DFT results

rocksalt DyAs by PBE0 => formation energy -1.78 eV/atom; vs measured: formation enthalpy = -78.1 kcal/mol (NaCl structure)
CsCl-type LaAg by optB88-vdW => formation energy -0.30 eV/atom